Calculated properties

According to LC-ωPBE-D3(BJ)/SMD//B3LYP-D4, Si-Ge bond breaking by H2O in the water-solvated Si(GeH3)(OH)2-GeH3 cluster model of SiGe (1 further explicit water, in pure water, direct path with no adduct) (remark: this method missed its lab check) has a reactant-complex free energy at 25 °C, referenced to the free reactants of 14.4 kJ/mol, a free energy of TS1 with respect to the isolated reactants at 25 °C (Si–O bond forming, Si–Ge bond breaking, hydrogen transfer) of 106.0 kJ/mol, a G_rel of the intermediate after bond scission and attachment of a new group to the center (25 °C, reference: separated reactants) of 101.8 kJ/mol, a G(TS2) − G(separated reactants) for H transfer at 25 °C of 101.1 kJ/mol and a product-complex free energy at 25 °C, referenced to the free reactants of -76.7 kJ/mol.
At the ωB97M-V/SMD//B3LYP-D4 level, the aqueous wet-etch step in which two HF together break the Si-O bond of the SiO2 model Si(OSiH3)(OH)F-OSiH3 (3 further explicit waters, etchant at 1 mol/L, its parts already together, associative path) (remark: this method missed its lab check) shows a reactant-complex free energy at 25 °C, referenced to the free reactants of 23.2 kJ/mol, a Gibbs free energy of the first transition state (Si-F bond formation) relative to the separated reactants at 25 °C of 47.6 kJ/mol, a G_rel of the 1st intermediate (adduct, T = 25 °C, referenced to separated reactants) of 29.4 kJ/mol, a G(TS2, 3 H transfers) − G(separated reactants) at 25 °C of 40.6 kJ/mol, a relative Gibbs energy of the adduct INT2 (25 °C, separated reactants as zero) of 35.1 kJ/mol and a ΔG(TS3, Si–O cleavage) vs. separated reactants at 25 °C of 42.5 kJ/mol.
According to ωB97M-V/C-PCM//B3LYP-D4, the aqueous cleavage of the Ge-Ge bond of Ge(OH)2-Ge on an edge of a ten-atom cage cut from germanium and capped with H, as on a (100) face (a cluster model of germanium) by water (3 further explicit waters, in pure water, direct path with no adduct) (remark: this method missed its lab check) has a reactant-complex free energy at 25 °C, referenced to the free reactants of 9.8 kJ/mol, a G_rel of the intermediate after bond scission and attachment of a new group to the center (25 °C, reference: separated reactants) of 126.0 kJ/mol, a G(TS2) − G(separated reactants) for H transfer at 25 °C of 126.0 kJ/mol and a product-complex free energy at 25 °C, referenced to the free reactants of 34.4 kJ/mol.
At the LC-ωPBE-D3(BJ)/SMD//B3LYP-D4 level, SiF3-N(SiH3)2 + H2O2 (O-O intact) in aqueous solution, Si-N bond cleavage (silicon nitride cluster model) (3 further explicit waters, etchant at 1 mol/L, associative path) (remark: this method missed its lab check) shows a reactant-complex free energy at 25 °C, referenced to the free reactants of 33.0 kJ/mol, a Gibbs free energy of the first transition state (Si-O bond formation) relative to the separated reactants at 25 °C of 45.7 kJ/mol, a G_rel of the 1st intermediate (adduct, T = 25 °C, referenced to separated reactants) of 16.7 kJ/mol, a G(TS2) − G(separated reactants) for H transfer at 25 °C of 49.5 kJ/mol, a relative Gibbs energy of the adduct INT2 (25 °C, separated reactants as zero) of 15.0 kJ/mol and a Gibbs free energy change at 25 °C from the isolated reactants to the third transition state (transfer of hydrogen) of 35.0 kJ/mol.
According to r2SCAN-D4/SMD//B3LYP-D4, SiH2(OH)-GeH3 + NH4⁺/F⁻ (aqueous Si–Ge cleavage, SiGe cluster model) (3 further explicit waters, etchant at 1 mol/L, its parts already together, associative path) (remark: this method missed its lab check) has a reactant-complex free energy at 25 °C, referenced to the free reactants of 11.3 kJ/mol, a Gibbs free energy of the first transition state (Si-F bond formation) relative to the separated reactants at 25 °C of 38.1 kJ/mol, a G_rel of the 1st intermediate (adduct, T = 25 °C, referenced to separated reactants) of 30.9 kJ/mol, a Gibbs free energy of TS2 (Si–Ge bond cleavage) relative to the separated reactants at 25 °C of 39.6 kJ/mol, a ΔG(IM2) relative to isolated reactants (bond cleaved, new group on central atom, T = 25 °C) of 21.5 kJ/mol and a Gibbs free energy change at 25 °C from the isolated reactants to the third transition state (transfer of hydrogen) of 12.9 kJ/mol.
According to DLPNO-CCSD(T)/CBS//B3LYP-D4 plus ωB97M-V/SMD solvation, the oxidation of the Si-Si bond in the silicon cluster model SiF3-SiH3 by aqueous H2O2/NH3 (3 further explicit waters, etchant at 1 mol/L, its parts already together, multistep oxidation) (remark: this method missed its lab check) has a reactant-complex free energy at 25 °C, referenced to the free reactants of 33.1 kJ/mol, a Gibbs free energy of the first transition state (Si-O bond formation) relative to the separated reactants at 25 °C of 40.6 kJ/mol, a G_rel of the 1st intermediate (adduct, T = 25 °C, referenced to separated reactants) of 39.8 kJ/mol, a relative Gibbs energy of the adduct INT2 (25 °C, separated reactants as zero) of -12.8 kJ/mol, a relative free energy of the third TS with respect to the separated reactants, Si-O forms, Si-Si breaks, O-O breaks and H transfers, 25 °C of 11.9 kJ/mol and a product-complex free energy at 25 °C, referenced to the free reactants of -576.8 kJ/mol.
At the LC-ωPBE-D3(BJ)/SMD//B3LYP-D4 level, the SiH2(SiH3)-H + CH3COOOH reaction (Si-H oxidation in water, cluster model of Si) (3 further explicit waters, etchant at 1 mol/L, one-step oxidation) (remark: this method missed its lab check) shows a reactant-complex free energy at 25 °C, referenced to the free reactants of 23.4 kJ/mol, a GTS − G_reactants (separated reactants) for forming Si-O and H-O, breaking Si-H and O-O and transferring H, at 25 °C of 159.8 kJ/mol and a product-complex free energy at 25 °C, referenced to the free reactants of -393.6 kJ/mol.
At the ωB97M-V/C-PCM//B3LYP-D4 level, the aqueous oxidation of the Ge-Si bond of GeH(OH)2-SiH3 (a cluster model of SiGe) by H2SO5 (3 further explicit waters, etchant at 1 mol/L, its parts already together, multistep oxidation) (remark: this method missed its lab check) shows a reactant-complex free energy at 25 °C, referenced to the free reactants of 4.4 kJ/mol, a ΔG‡(TS1) relative to separated reactants (Si–O formation + 2 H transfers, 25 °C) of 78.4 kJ/mol, a G(INT1) − G(separated reactants) at 25 °C with the bond intact of 75.1 kJ/mol, a free energy of the second transition state (Ge–Si bond breaking and hydrogen transfer) with respect to the isolated reactants at 25 °C of 79.0 kJ/mol, a relative Gibbs free energy of intermediate 2 at 25 °C (bond broken and not replaced, separated reactants = 0) of -13.7 kJ/mol and a Gibbs energy of the third transition state relative to the separated reactants (Ge-O forms, O-O breaks and 3 H transfers, 25 °C) of 38.4 kJ/mol.
At the LC-ωPBE-D3(BJ)/SMD//B3LYP-D4 level, the aqueous Si-H bond oxidation of SiH3-H by H2O2 (with HCl) (3 further explicit waters, etchant at 1 mol/L, its parts already together, one-step oxidation) (remark: this method missed its lab check) shows a reactant-complex free energy at 25 °C, referenced to the free reactants of 27.6 kJ/mol, a GTS − G_reactants (separated reactants) for forming Si-O and H-O, breaking Si-H and O-O and transferring H, at 25 °C of 166.2 kJ/mol and a product-complex free energy at 25 °C, referenced to the free reactants of -412.5 kJ/mol.
According to ωB97M-V/C-PCM//B3LYP-D4, the cleavage of the Si–O bond by H3PO4 in water for the Si(OSiH3)F2-OSiH3 cluster model of SiO2 (4 further explicit waters, etchant at 1 mol/L, associative path) (remark: this method missed its lab check) has a reactant-complex free energy at 25 °C, referenced to the free reactants of 37.9 kJ/mol, a Gibbs free energy of the first transition state (Si-O bond formation) relative to the separated reactants at 25 °C of 59.9 kJ/mol, a G_rel of the 1st intermediate (adduct, T = 25 °C, referenced to separated reactants) of 38.0 kJ/mol, a relative Gibbs energy of the adduct INT2 (25 °C, separated reactants as zero) of 53.8 kJ/mol, a ΔG(TS3, Si–O cleavage) vs. separated reactants at 25 °C of 61.1 kJ/mol and a product-complex free energy at 25 °C, referenced to the free reactants of 52.8 kJ/mol.
According to ωB97M-V/SMD//B3LYP-D4, the Ge-Ge bond of the germanium cluster model GeH(OH)2-GeH3 undergoing oxidation by H2O2 plus NH3 in aqueous solution (3 further explicit waters, etchant at 1 mol/L, its parts already together, multistep oxidation) (remark: this method missed its lab check) has a reactant-complex free energy at 25 °C, referenced to the free reactants of 22.6 kJ/mol, a free energy ΔG of the reaction intermediate referenced to infinitely separated reactants (adduct, 25 °C) of 42.7 kJ/mol, a relative Gibbs energy of TS2 at 25 °C (forming Ge-O, breaking Ge-Ge and O-O, transferring H, separated reactants = 0) of 109.5 kJ/mol and a product-complex free energy at 25 °C, referenced to the free reactants of -351.0 kJ/mol.
At the ωB97M-V/C-PCM//B3LYP-D4 level, the aqueous cleavage of the Zn-O bond of Zn(OH)(H2O)2-OZn(OH)(H2O)2 (a cluster model of an oxide of In, Ga, Zn or Sn, such as IGZO or ITO) by HO2⁻ (keeping its O-O bond) (3 further explicit waters, etchant at 1 mol/L, a path on which the metal first binds the new group) (remark: this method missed its lab check; includes the metal's uptake of water; the metal may hold too few waters; forms with a further bridge, which can be much lower, were left out) shows a reactant-complex free energy at 25 °C, referenced to the free reactants of -56.6 kJ/mol.
According to PBE0-D3(BJ)/SMD//B3LYP-D4, the aqueous-phase scission of the Si-C linkage by F⁻ in the SiF3-CH3 cluster representing a low-κ organosilicate dielectric (6 further explicit waters, etchant at 1 mol/L, associative path) (remark: this method missed its lab check) has a reactant-complex free energy at 25 °C, referenced to the free reactants of 20.8 kJ/mol, a G_rel of the 1st intermediate (adduct, T = 25 °C, referenced to separated reactants) of -3.5 kJ/mol, a relative Gibbs energy of the adduct INT2 (25 °C, separated reactants as zero) of 19.5 kJ/mol, a Gibbs free energy of TS3 relative to separated reactants, Si-C cleavage with H transfer, at 25 °C of 117.1 kJ/mol and a product-complex free energy at 25 °C, referenced to the free reactants of -94.5 kJ/mol.
At the LC-ωPBE-D3(BJ)/SMD//B3LYP-D4 level, the cleavage of the Ti–O bond by H3PO4 in water for the Ti(OH)3-OTi(OH)3 cluster model of TiO2 (1 further explicit water, etchant at 1 mol/L, a path on which the metal first binds the new group) (remark: this method missed its lab check; includes the metal's uptake of water; the metal may hold too few waters; forms with a further bridge, which can be much lower, were left out) shows a reactant-complex free energy at 25 °C, referenced to the free reactants of -9.8 kJ/mol, a Gibbs free energy of the first transition state (Ti-O bond formation) relative to the separated reactants at 25 °C of -5.8 kJ/mol, a G(first intermediate) − G(separated reactants) at 25 °C (intermediate with the bond intact and a new non-water group on the metal) of -43.8 kJ/mol, a G(TS2) − G(separated reactants) for H transfer at 25 °C of 3.5 kJ/mol, a Gibbs energy of the 2nd intermediate with respect to the infinitely separated reactants at 25 °C (bond retained, new group other than water coordinated to the metal) of -26.7 kJ/mol and a Gibbs energy of the third activated complex (Ti-O bond forming) minus the summed Gibbs energies of the individual reactants at 25 °C of 0.3 kJ/mol.
According to LC-ωPBE-D3(BJ)/SMD//B3LYP-D4, the cleavage of the Si–Ge bond by HF in water for the Si(OH)F2-GeH3 cluster model of SiGe (3 further explicit waters, etchant at 1 mol/L, associative path) (remark: this method missed its lab check) has a reactant-complex free energy at 25 °C, referenced to the free reactants of 21.2 kJ/mol, a ΔG‡(TS1) relative to separated reactants (Si–F formation + 2 H transfers, 25 °C) of 38.1 kJ/mol, a free energy ΔG of the reaction intermediate referenced to infinitely separated reactants (adduct, 25 °C) of 15.1 kJ/mol, a Gibbs energy change from the separated reactants to transition state 2 (Si–Ge bond scission accompanied by 2 hydrogen transfers) at 25 °C of 95.3 kJ/mol and a product-complex free energy at 25 °C, referenced to the free reactants of -73.8 kJ/mol.
According to DLPNO-CCSD(T)/CBS//B3LYP-D4 plus ωB97M-V/SMD solvation, the aqueous cleavage of the Si-Si bond of Si(NH2)3-SiH3 (a cluster model of silicon-rich nitride) by F⁻ (3 further explicit waters, etchant at 1 mol/L, associative path) (remark: this method missed its lab check) has a reactant-complex free energy at 25 °C, referenced to the free reactants of 38.8 kJ/mol, a Gibbs free energy of the first transition state (Si-F bond formation) relative to the separated reactants at 25 °C of 66.4 kJ/mol, a G_rel of the 1st intermediate (adduct, T = 25 °C, referenced to separated reactants) of 51.3 kJ/mol, a G(TS2) − G(separated reactants) for the Si–Si bond-breaking step at 25 °C of 58.9 kJ/mol, a ΔG(IM2) relative to isolated reactants (bond cleaved, new group on central atom, T = 25 °C) of 36.5 kJ/mol and a Gibbs free energy change at 25 °C from the isolated reactants to the third transition state (transfer of hydrogen) of 64.3 kJ/mol.
According to ωB97M-V/SMD//B3LYP-D4, the aqueous cleavage of the Si-O bond of SiF-O at a corner of the prism Si6O9, on the edge between its two triangles, whose other corners bear H (a cluster model of SiO2) by water (helped by H3PO4) (3 further explicit waters, etchant at 1 mol/L, associative path) (remark: this method missed its lab check) has a reactant-complex free energy at 25 °C, referenced to the free reactants of 31.0 kJ/mol, a Gibbs free energy of the first transition state (Si-O bond formation) relative to the separated reactants at 25 °C of 54.2 kJ/mol, a G_rel of the 1st intermediate (adduct, T = 25 °C, referenced to separated reactants) of 48.9 kJ/mol, a G(TS2) − G(separated reactants) for H transfer at 25 °C of 56.4 kJ/mol, a relative Gibbs energy of the adduct INT2 (25 °C, separated reactants as zero) of 49.3 kJ/mol and a ΔG of TS3 vs. separated reactants (Si-O bond breaking, 2 H transfers, 25 °C) of 71.6 kJ/mol.
At the ωB97M-V/SMD//B3LYP-D4 level, the oxidation of the Si–H bond in the SiGe cluster model SiH2(GeH3)–H by ClO⁻ in water (3 further explicit waters, etchant at 1 mol/L, multistep oxidation) (remark: this method missed its lab check) shows a reactant-complex free energy at 25 °C, referenced to the free reactants of 30.3 kJ/mol, a Gibbs free energy of the first transition state (Si-O bond formation) relative to the separated reactants at 25 °C of 44.3 kJ/mol, a free energy ΔG of the reaction intermediate referenced to infinitely separated reactants (adduct, 25 °C) of 40.5 kJ/mol, a free energy of the second transition state with respect to the isolated reactants, H–O bond making, Si–H bond breaking and O–Cl bond breaking, 25 °C of 93.3 kJ/mol and a product-complex free energy at 25 °C, referenced to the free reactants of -370.5 kJ/mol.
At the PBE0-D3(BJ)/SMD//B3LYP-D4 level, aqueous Ge–Ge hydrolysis of the germanium model cluster Ge(OH)2F–GeH3 (3 further explicit waters, in pure water, associative path) (remark: this method missed its lab check) shows a reactant-complex free energy at 25 °C, referenced to the free reactants of 13.5 kJ/mol, a ΔG‡(TS1) relative to separated reactants (Ge–O formation + 2 H transfers, 25 °C) of 56.0 kJ/mol, a G_rel of the 1st intermediate (adduct, T = 25 °C, referenced to separated reactants) of 52.6 kJ/mol, a G(TS2) − G(separated reactants) for the Ge–Ge bond-breaking step at 25 °C of 155.1 kJ/mol and a ΔG(IM2) relative to isolated reactants (bond cleaved, new group on central atom, T = 25 °C) of 149.2 kJ/mol.
According to LC-ωPBE-D3(BJ)/SMD//B3LYP-D4, the aqueous cleavage of the Si-O bond of Si(OSi(OH)3)F2-OSi(OH)3 (a cluster model of SiO2) by water (helped by H3PO4) (3 further explicit waters, etchant at 1 mol/L, associative path) (remark: this method missed its lab check) has a reactant-complex free energy at 25 °C, referenced to the free reactants of -2.4 kJ/mol, a Gibbs free energy of the first transition state (Si-O bond formation) relative to the separated reactants at 25 °C of 36.3 kJ/mol, a G_rel of the 1st intermediate (adduct, T = 25 °C, referenced to separated reactants) of 30.1 kJ/mol, a G(TS2) − G(separated reactants) for H transfer at 25 °C of 47.0 kJ/mol, a relative Gibbs energy of the adduct INT2 (25 °C, separated reactants as zero) of 31.6 kJ/mol and a Gibbs free energy of the third intermediate (adduct) relative to the separated reactants at 25 °C of 34.1 kJ/mol.
According to PBE0-D3(BJ)/SMD//B3LYP-D4, Si(CH3)(NH2)2-NHSiH3 + NH4⁺/F⁻ (aqueous Si–N cleavage, SiCN cluster model) (3 further explicit waters, etchant at 1 mol/L, its parts already together, associative path) (remark: this method missed its lab check) has a reactant-complex free energy at 25 °C, referenced to the free reactants of 8.4 kJ/mol, a Gibbs free energy of the first transition state (Si-F bond formation) relative to the separated reactants at 25 °C of 42.9 kJ/mol, a G_rel of the 1st intermediate (adduct, T = 25 °C, referenced to separated reactants) of -6.1 kJ/mol, a relative Gibbs energy of the adduct INT2 (25 °C, separated reactants as zero) of 52.6 kJ/mol, a Gibbs free energy change at 25 °C from the isolated reactants to the third transition state (transfer of hydrogen) of 47.7 kJ/mol and a Gibbs free energy of the third intermediate (adduct) relative to the separated reactants at 25 °C of 26.8 kJ/mol.
At the PBE0-D3(BJ)/SMD//B3LYP-D4 level, the aqueous-phase reaction of NH2O⁻ with the hydrogen-terminated Si10 cage that cleaves the SiHF-Si bond at an edge site representing the (100) surface (3 further explicit waters, etchant at 1 mol/L, associative path) (remark: this method missed its lab check) shows a reactant-complex free energy at 25 °C, referenced to the free reactants of 24.2 kJ/mol, a G_rel of the 1st intermediate (adduct, T = 25 °C, referenced to separated reactants) of -33.1 kJ/mol, a free energy of the second transition state (Si–O bond formation and hydrogen transfer) with respect to the isolated reactants at 25 °C of 13.9 kJ/mol, a relative Gibbs energy of the adduct INT2 (25 °C, separated reactants as zero) of -6.8 kJ/mol, a Gibbs energy of the third transition state relative to the separated reactants, Si-Si breaks, 25 °C of -5.0 kJ/mol and a free energy of the third intermediate, with the bond cleaved and a new group attached to the centre, with respect to the isolated reactants at 25 °C of -23.5 kJ/mol.
At the r2SCAN-D4/SMD//B3LYP-D4 level, W–O bond cleavage in WO2(OH)-OWO2OH (a cluster model of WO3) by F⁻ in aqueous solution (6 further explicit waters, etchant at 1 mol/L, a path on which the metal first binds the new group) (remark: this method missed its lab check; includes the metal's uptake of water; the metal may hold too few waters; forms with a further bridge, which can be much lower, were left out) shows a reactant-complex free energy at 25 °C, referenced to the free reactants of -86.8 kJ/mol, a Gibbs free energy of the first transition state (W-F bond formation) relative to the separated reactants at 25 °C of -63.6 kJ/mol, a Gibbs energy with respect to the infinitely separated reactants of the intermediate with the bond intact and a new group other than water coordinated to the metal at 25 °C of -108.4 kJ/mol, a Gibbs free energy of TS2 (W–O bond cleavage) relative to the separated reactants at 25 °C of -64.9 kJ/mol and a product-complex free energy at 25 °C, referenced to the free reactants of -84.4 kJ/mol.
According to r2SCAN-D4/SMD//B3LYP-D4, H2SO5 oxidation of the Ge–Ge linkage of Ge(GeH3)2(OH)-GeH3 (a molecular model of germanium) in water (3 further explicit waters, etchant at 1 mol/L, its parts already together, one-step oxidation) (remark: this method missed its lab check) has a reactant-complex free energy at 25 °C, referenced to the free reactants of 7.2 kJ/mol, a free-energy barrier relative to infinitely separated reactants, 2 Ge-O bonds form, Ge-Ge breaks, O-O breaks, H transfer, 25 °C of 53.7 kJ/mol and a product-complex free energy at 25 °C, referenced to the free reactants of -368.8 kJ/mol.
According to PBE0-D3(BJ)/SMD//B3LYP-D4, the aqueous cleavage of the Sn-O bond of Sn(OH)F2-OSn(OH)3 (a cluster model of SnO2) by HF with H3O⁺ (3 further explicit waters, etchant at 1 mol/L, its parts already together, a path on which the metal first binds the new group) (remark: this method missed its lab check; includes the metal's uptake of water; the metal may hold too few waters; forms with a further bridge, which can be much lower, were left out) has a reactant-complex free energy at 25 °C, referenced to the free reactants of -133.5 kJ/mol, a Gibbs energy with respect to the infinitely separated reactants of the intermediate with the bond intact and a new group other than water coordinated to the metal at 25 °C of -159.3 kJ/mol, a Gibbs free energy of TS2 (Sn–O bond cleavage) relative to the separated reactants at 25 °C of -84.1 kJ/mol and a product-complex free energy at 25 °C, referenced to the free reactants of -150.1 kJ/mol.
According to LC-ωPBE-D3(BJ)/SMD//B3LYP-D4, GeH(GeH3)(OH)-GeH3 + HF + H3O⁺ in water, Ge-Ge bond cleavage (cluster model of germanium) (3 further explicit waters, etchant at 1 mol/L, its parts already together, associative path) (remark: this method missed its lab check) has a reactant-complex free energy at 25 °C, referenced to the free reactants of 5.9 kJ/mol, a Gibbs free energy of the first transition state (Ge-F bond formation and H transfer) relative to the separated reactants at 25 °C of 11.0 kJ/mol, a G_rel of the 1st intermediate (adduct, T = 25 °C, referenced to separated reactants) of 9.1 kJ/mol, a G(TS2) − G(separated reactants) for the Ge–Ge bond-breaking step at 25 °C of 156.1 kJ/mol, a ΔG(IM2) relative to isolated reactants (bond cleaved, new group on central atom, T = 25 °C) of 157.7 kJ/mol and a product-complex free energy at 25 °C, referenced to the free reactants of -2.5 kJ/mol.
According to ωB97M-V/C-PCM//B3LYP-D4, the aqueous oxidation of the Si-Ge bond of SiH-Ge at a corner of a ten-atom cage cut from silicon and capped with H, as on a (111) face, with Si elsewhere (a cluster model of SiGe) by peracetic acid (3 further explicit waters, etchant at 1 mol/L, one-step oxidation) (remark: this method missed its lab check) has a reactant-complex free energy at 25 °C, referenced to the free reactants of 36.2 kJ/mol, a ΔGTS relative to separated reactants, Si-O formation, Ge-O formation, Si-Ge scission, O-O scission and H transfer, 25 °C of 141.7 kJ/mol and a product-complex free energy at 25 °C, referenced to the free reactants of -363.2 kJ/mol.
At the LC-ωPBE-D3(BJ)/SMD//B3LYP-D4 level, the aqueous cleavage of the Si-O bond of Si(OH)3-OB(OH)3⁻ (a cluster model of borosilicate glass) by HF with HCl (3 further explicit waters, etchant at 1 mol/L, its parts already together, associative path) (remark: this method missed its lab check) shows a reactant-complex free energy at 25 °C, referenced to the free reactants of -27.4 kJ/mol, a Gibbs free energy of the first transition state (Si-F bond formation) relative to the separated reactants at 25 °C of 18.3 kJ/mol, a G_rel of the 1st intermediate (adduct, T = 25 °C, referenced to separated reactants) of 0.5 kJ/mol, a relative Gibbs energy of the adduct INT2 (25 °C, separated reactants as zero) of -11.0 kJ/mol, a Gibbs free energy change at 25 °C from the isolated reactants to the third transition state (transfer of hydrogen) of 9.4 kJ/mol and a Gibbs free energy of the third intermediate (adduct) relative to the separated reactants at 25 °C of -3.5 kJ/mol.
At the LC-ωPBE-D3(BJ)/SMD//B3LYP-D4 level, the aqueous cleavage of the Al-N bond of AlCl2(H2O)-NH2 (a cluster model of AlN) by acid hydrolysis with H3O⁺ (3 further explicit waters, etchant at 1 mol/L, hydrolysis) (remark: this method missed its lab check; includes the metal's uptake of water; the metal may hold too few waters) shows a reactant-complex free energy at 25 °C, referenced to the free reactants of -15.4 kJ/mol, a Gibbs energy of the transition state relative to the separated reactants (Al-N breaking and H transfer, 25 °C) of 44.6 kJ/mol and a product-complex free energy at 25 °C, referenced to the free reactants of -14.6 kJ/mol.
At the ωB97M-V/SMD//B3LYP-D4 level, the aqueous cleavage of the Sn-O bond of Sn(OH)F2-OSn(OH)3 (a cluster model of SnO2) by HCl (3 further explicit waters, etchant at 1 mol/L, its parts already together, a path on which the metal first binds the new group) (remark: this method missed its lab check; includes the metal's uptake of water; the metal may hold too few waters; forms with a further bridge, which can be much lower, were left out) shows a reactant-complex free energy at 25 °C, referenced to the free reactants of -124.0 kJ/mol, a Gibbs free energy of the first transition state (Sn-Cl bond formation) relative to the separated reactants at 25 °C of -102.3 kJ/mol, a Gibbs energy with respect to the infinitely separated reactants of the intermediate with the bond intact and a new group other than water coordinated to the metal at 25 °C of -184.0 kJ/mol, a Gibbs free energy of TS2 (Sn–O bond cleavage) relative to the separated reactants at 25 °C of -127.0 kJ/mol and a product-complex free energy at 25 °C, referenced to the free reactants of -146.7 kJ/mol.
According to ωB97M-V/C-PCM//B3LYP-D4, the wet-etch step in which aqueous OH⁻ breaks the Si-H bond of the silicon model cluster Si(SiH3)3-H (4 further explicit waters, etchant at 1 mol/L, associative path) (remark: this method missed its lab check) has a reactant-complex free energy at 25 °C, referenced to the free reactants of 35.7 kJ/mol, a Gibbs free energy of the first transition state (Si-O bond formation) relative to the separated reactants at 25 °C of 46.8 kJ/mol, a free energy ΔG of the reaction intermediate referenced to infinitely separated reactants (adduct, 25 °C) of 34.4 kJ/mol, a free energy of the second transition state (Si–H bond breaking and hydrogen transfer) with respect to the isolated reactants at 25 °C of 78.0 kJ/mol and a product-complex free energy at 25 °C, referenced to the free reactants of -52.6 kJ/mol.
At the ωB97M-V/C-PCM//B3LYP-D4 level, the Sn-O bond-breaking reaction in aqueous etching of Sn silicate by the F⁻ ion (cluster model Sn(OH)3-OSi(OH)3) (3 further explicit waters, etchant at 1 mol/L, a path on which the metal first binds the new group) (remark: this method missed its lab check; includes the metal's uptake of water; the metal may hold too few waters; forms with a further bridge, which can be much lower, were left out) shows a reactant-complex free energy at 25 °C, referenced to the free reactants of -69.4 kJ/mol.